Within DD-r²SCANH, tetragonal ZrO₂ (-1% (100) biaxial strain) is found to have a calculated Eg (direct) of 6.260 eV. Measurements on ZrO2 (tetragonal, P42/nmc) find a smallest direct gap of 5.87 eV (film, nanostructure, 5 nm layers in Al2O3 nanolaminate, Al2O3 absorption subtracted, optical transmission and reflection).

Within HSEsol, CoRh₃Sn₈ [P422, No. 89] is found to have a cell volume per atom of 18.5 Å³/atom.

Within PET-OMat-S (machine-learned potential), LuAgSe₂ [P2/m, No. 10] is found to have a bulk modulus K of 49 GPa.

Within DFT-PBEsol, Sr₄ZnAu [P4/mmm, No. 123] (remark: doubtful) is found to have an out-of-plane (c-axis) ρλ product of 14.62 10⁻¹⁶ Ω m².

CoPdB₂ [Amm2, No. 38] was studied in WC (remark: doubtful: it includes the strain energy of another functional's geometry), where its E_form equals -0.13 eV/atom.

LuScTe₂BrCl [Pmm2, No. 25] (ε_biax = +3% in the (001) plane, all other strains zero) was studied in rVV10, where its strain energy per atom equals 15.84 meV/atom and its ⟨σ∥⟩ (tension positive) equals 2.502 GPa.

TiNb [Fd3̄m, No. 227] was studied in LDA (VWN), where its DOS within ~0.2 eV of EF equals 2.017 states/eV per atom and its mean carrier speed at the Fermi energy equals 3.272 10⁵ m/s.

Within DFT (LDA), hcp Ag [P6₃/mmc, No. 194] ([112̄0]–[0001] shear strain: +2.25%) (remark: without LO-TO splitting) is found to have an ω_max(Γ) of 183 1/cm.

Within DFT-PBEsol, Co₂NiSi₃P₆ [C2, No. 5] is found to have a minimum optical phonon frequency ω_min at the Γ point (imaginary modes negative) of 52.62 1/cm.

chalcopyrite CdSiSb₂ was studied in DFT-PBEsol, where its bulk modulus K equals 51 GPa.

Within DFT-PBEsol, KLaTi₂O₆ [Imm2, No. 44] is found to have a minimum optical phonon frequency ω_min at the Γ point (imaginary modes negative) of -81.45 1/cm, a mean high-frequency relative permittivity of 6.647 and an orientationally averaged refractive index in the long-wavelength limit of 2.578.

Al4NP2Sb [P-4m2] was studied in DFT-PBEsol, where its elastic stiffness c44 equals 47.04 GPa, its Poisson's ratio (Hill) equals 0.297, its estimated Vickers hardness (empirical correlation) equals 6.315 GPa, its longitudinal wave velocity of the polycrystalline aggregate equals 6.582 km/s, its polycrystalline shear wave velocity equals 3.534 km/s and its Debye temperature (elastic) equals 440.7 K.

Within DFT-r2SCAN, NaBeAs [P4/nmm, No. 129] is found to have a hole effective mass mh* harmonically averaged over directions of 0.307 m0 and a relative energy E_rel (reference: P63/mmc structure) of 24.92 meV/atom.

Within DFT-HSE06, RbNaH2I4 [I222] is found to have a calculated band gap of 4.58 eV.

Within r²SCAN+rVV10, LiFeF₄ [Cmmm, No. 65] is found to have an E_form of -2.81 eV/atom.

Within RPA@r²SCAN, wurtzite AlN [P63mc] is found to have an E_form of -1.61 eV/atom. In the lab, it shows a formation enthalpy of -318 kJ/mol (hexagonal, 298.15 K).